Calculated properties

HSE06 on r²SCAN geometries run on amorphous InGaZnO4 quenched at 3 K/ps, Ga atom (neighbours O at 1.78, 1.80 and 1.81 Å; nearest metal Ga at 2.58 Å; 1.83 Å from the defect) at an O vacancy (charge +1; the missing O was bonded to 3 Ga; nearest metals Ga at 1.8 Å, Ga at 2.0 Å, Ga at 2.4 Å, Ga at 2.8 Å and Zn at 3.4 Å) (remark: not checked against measurements; a learned potential made the glass; this method's Ga and In couplings were 30 to 70% too small in two measured radicals; the isotropic part lacks core polarization; this form is never the stable one in HSE06) finished: ⁶⁹Ga isotropic HFC constant = 195 MHz, principal value of A(⁶⁹Ga) with the smallest magnitude = 141 MHz, principal ⁶⁹Ga hyperfine coupling constant of intermediate magnitude = 150 MHz, principal ⁶⁹Ga hyperfine coupling constant of largest magnitude = 294 MHz
binary-encounter-Bethe (BEB) theory on Hartree-Fock orbitals with an ωB97M-V threshold run on gaseous TiCl(OMe), name: chloro(methoxo)titanium (remark: not checked against measurements; Hartree-Fock's electronic state may differ from DFT's) finished: electron-impact ionization rate constant (Maxwellian EEDF, T_e = 2 eV) = 3.8e-16 m³/s, electron-impact ionization rate constant (Maxwellian EEDF, T_e = 3 eV) = 2.6e-15 m³/s, electron-impact ionization rate constant (Maxwellian EEDF, T_e = 5 eV) = 1.6e-14 m³/s, electron-impact ionization rate constant (Maxwellian EEDF, T_e = 10 eV) = 7.8e-14 m³/s
r²SCAN+rVV10 run on 5-layer stack of WSe2 in AbA BcB CaC BcB CaC stacking, stacking sequence read from the bottom up, capital letters denote anions finished: fixed lattice constant (a = a_monolayer) = 3.303 Å, ΔV (top vacuum − bottom vacuum) = -96.6 mV, P_2D (out of plane, positive upward) = -0.855 pC/m
rev-vdW-DF2//r²SCAN+rVV10 run on SiH3(NMe2) adsorbed on bare α-MoO3(010), coverage 0.77 per nm², intact (remark: not checked against measurements; the gap nearly closes, so it's sensitive to the cell and method; at best metastable, as a reacted form is lower in r2SCAN+rVV10) finished: E_slab+ads − E_slab − E_ads,free = -0.51 eV
optB86b-vdW run on a 5-layer stack of MoS2 in AbA BcB AbA CaC AcA stacking, sites lettered from the bottom, anions in capitals (remark: not checked against measurements) finished: fixed lattice constant (a = a_monolayer) = 3.161 Å, binding energy per interface between layers = 25.26 meV Å⁻², ΔV (top vacuum − bottom vacuum) = 59.3 mV, P_2D (out of plane, positive upward) = 0.525 pC/m
ωB97M-V//r²SCAN+rVV10 run on bulk solid SnF4 in I4/mmm, etch reaction SnF4(s) + 2 CH4(g) → SnF2(CH3)2(g) + 2 HF(g) (remark: only r2SCAN+rVV10 has a lab check's verdict) finished: overall ΔE per removed atom = 2.84 eV
transition-state theory on HSE06-D3(BJ)//r²SCAN+rVV10 run on a-Al2O3 slab with 7.2 surface OH per nm², reaction O-H* + MoO2Cl2 → O-MoO2Cl* + HCl at a full inhibitor layer of methanesulfonic acid (bound by MeSO3H + OH* → CH3SO3* + H2O; 3.6 per nm²), 1.11 nm² supercell, gas pressure 10 Pa (remark: not checked against measurements; one patch of a glass that a learned potential made; the slab has a lower form; with estimated vibrations) finished: log10 of the rate constant from the adsorbed state in s⁻¹ at 400 °C = -2.5
PBE0-D3(BJ) run on the gas-phase reaction NCl3 → NCl2 + Cl (remark: not checked against measurements) finished: bond dissociation enthalpy at 298 K = 135.3 kJ mol⁻¹, reaction entropy at a temperature of 298 K and a pressure of 1 bar = 141 J/(mol K)
DFT (r2SCAN) run on VRh3 in Pm-3m (remark: not checked against measurements) finished: total Fermi surface area, summed over both spins = 33.0 Å⁻², mean Fermi velocity v_F = 6.06 ×10⁵ m/s, g(E_F), electronic density of states per atom at the Fermi level = 0.516 states/(eV atom)
scalar-relativistic r²SCAN run on isolated neutral V–Ni atom pair, most stable electronic state found within the spin-unrestricted approach finished: N_α − N_β at R = 0.2 Å = 3, N_α − N_β at R = 0.35 Å = 1, N_α − N_β at R = 0.4 Å = 1, N_α − N_β at R = 0.45 Å = 1, N_α − N_β at R = 0.5 Å = 1, N_α − N_β at R = 0.6 Å = 3
r²SCAN+rVV10 run on single Pd atom on free-standing graphene with a single C vacancy (biaxial tension, 4%), adsorption site, 71-atom periodic sheet finished: work function on the side with the atom = 4.25 eV
rev-vdW-DF2//r²SCAN+rVV10 run on C2H4 on a Si(100)-(2×1) slab whose dimers each hold one NH2 and one H, with all NH2 on the same side of the row, coverage 0.85 per nm², reacted: 2 of its C on 1 Si, inserted into a surface bond, and in the surface 1 Si-Si bond opened (remark: not checked against measurements; other products may be lower) finished: reaction energy for chemisorption from the gas, with reaction at the surface (negative = exothermic) = -1.17 eV
PBEsol on r²SCAN geometries run on Ti in P63/mmc, Co migration by the vacancy mechanism, on Ti's site, paired with a vacancy of Ti (remark: not checked against measurements; a lower path may be missing) finished: migration energy in the (001) plane = 0.79 eV, upper bound on the 3D migration barrier = 0.80 eV, E_saddle,max (solute hops) − E_min (solute–vacancy pair) = 0.79 eV
HSE06 ΔSCF on r²SCAN+rVV10 geometries run on α-cristobalite SiO2(101) with 4.9 Q³ silanols/nm², Cl atom (in ClF2; bonded to 2 F, and to O of the surface) of reacted ClF3 (split into ClF2HO (with OH from the slab, with no bond to the surface) and F (on Si)), adsorbed at an areal density of 0.61/nm² (remark: not checked against measurements; other products may be lower; less sure, as electrons probably drifted into a level that the hole pulls down) finished: chlorine 2p3/2 core-electron binding energy shift (ΔCEBE) from Cl bonded to 3 F in gaseous ClF3 = -2.30 eV
DFT (r2SCAN) run on amorphous oxide with a metal composition of In:Ga:Zn = 2:1:2, O atom (bonded to 3 In and 1 Zn; 2.94 Å from the defect) at interstitial H (charge -1; as a hydroxyl; nearest metals Zn at 2.3 Å, Zn at 2.4 Å, In at 2.5 Å, In at 2.7 Å and In at 3.3 Å) (remark: such values missed their lab check; a learned potential made the glass; metals trap two of the electrons, and in HSE06 such forms are almost never as stable as charge +1; includes a lasting rearrangement of the glass) finished: C_Q (e²qQ/h) of ¹⁷O = 1.54 MHz, EFG tensor asymmetry = 0.63
scalar-relativistic r²SCAN run on an isolated pair of neutral K and Br atoms, lowest electronic state found, classical scattering by the repulsive part of the potential, by centre-of-mass energy (remark: not checked against measurements) finished: diffusion cross section at 100 eV = 4.23 Å², diffusion cross section at 300 eV = 2.44 Å², diffusion cross section at 1000 eV = 1.17 Å², diffusion cross section at 3000 eV = 0.566 Å²
r²SCAN + Boltzmann transport with a constant mean free path run on La2Rh7 in No. 166, after r2SCAN structural relaxation (remark: this method missed its lab check; the bands' parts of the mean Hall coefficient nearly cancel, so unequal scattering could change even its sign; so anisotropic that a polycrystal's value can lie far from the mean) finished: low-field ordinary Hall constant at 295 K for a field applied along the a direction (positive if hole-like) = 0.174 ×10⁻¹⁰ m³/C, ordinary Hall coefficient R_0 in the low-field limit (T = 295 K, H ∥ c, negative for electrons) = 2.03 ×10⁻¹⁰ m³/C, directionally averaged low-field Hall coefficient R_0 at T = 295 K = 0.792 ×10⁻¹⁰ m³/C
r²SCAN ΔSCF on HSE06 geometries run on amorphous Al2O3 on (-201) β-Ga2O3, Al atom (bonded to 3 O at 1.75 to 1.77 Å and 1 F at 1.83 Å; bonded to the added F; 0.5 Å into the amorphous Al2O3 from the interface) at an O vacancy with added F (charge +1; 0.9 Å into the amorphous Al2O3 from the interface) in a stack (remark: atoms' shifts narrowly missed their lab check; one small model of the interface; the glass has partly ordered; the frozen core made Al's shifts 12% off in test molecules) finished: E_B(Al 2p, with defect) − E_B(Al 2p, same atom without defect) = 1.09 eV
PBEsol with a finer k-mesh on r²SCAN+rVV10 geometries run on short-circuited Mo(110)/Pca2_1-Hf0.5Zr0.5O2(001)/Mo(110) heterostructure, 8 cation planes thick, ordered alloy, bcc Mo strained to fit the film, abrupt single-domain model, polarization counted from cubic fluorite, with 1/2 O added for each outermost cation at its top interface, at the top electrode (remark: the same calculation in r2SCAN+rVV10 missed its lab check; includes any change in the interface's bonding) finished: ferroelectric modulation of the electron barrier height (polarisation away from minus towards the electrode) = -0.10 eV
DFT (r2SCAN) run on PtGe2 in Pnnm, r2SCAN structure, axes c < a < b finished: specific Sharvin conductance, (001) plane = 0.413 ×10¹⁵ S/m², specific Sharvin conductance, (100) plane = 0.379 ×10¹⁵ S/m², specific Sharvin conductance, (010) plane = 0.496 ×10¹⁵ S/m², specific Sharvin conductance, (110) plane = 0.459 ×10¹⁵ S/m², specific Sharvin conductance, (101) plane = 0.410 ×10¹⁵ S/m², specific Sharvin conductance, (011) plane = 0.432 ×10¹⁵ S/m²
CCSD(T)//PBE0-D3(BJ) run on gas-phase reaction AlH3(NMe3) + H2O → AlH2(OH)(NMe3) + H2 (remark: not checked against measurements; the barrier from the reactants' complex may be much higher) finished: Δ‡H (one step, 298 K, from separated reactants) = 34.8 kJ mol⁻¹
hybrid DFT (HSE06) run on interstitial H near the interfaces of the Si(001)/SiO2/Hf0.5Zr0.5O2 stack, 1.5 Å into the amorphous Hf0.5Zr0.5O2 from interface 3, the second interface of SiO2 with Hf0.5Zr0.5O2, bonded to 1 O at charge +1, bonded to 1 Hf at charge -1 (remark: one site in one model) finished: total spin magnetic moment (q = 0) = 1 μB, length of the shortest bond formed by the H atom, with Hf, charge state 0 = 2.394 Å, IAO charge of the H atom, charge state 0 = 0.01 e, largest atomic Hirshfeld spin population, on H, charge state 0 = 0.56 μB
DFT (LDA) run on monoclinic (P21/c) ZrO2 with Ga on 12.5% of the cation sites and F on 6.25% of the anion sites, stress-free, one quasi-random Zr28Ga4O60F4 cell (remark: not checked against measurements) finished: calculated electronic band gap (counting any defect levels) = 3.63 eV
rev-vdW-DF2 run on adsorbate-free Ir(111) surface, ordered monolayer of the thiol C18H38S (R-SH → RS* + ½ H2, R = octadecyl), 1-molecule cell, 5.24 molecules/nm² (remark: this kind of calculation missed its lab check; such changes were mostly too negative) finished: ΔWF upon coating = -2.33 eV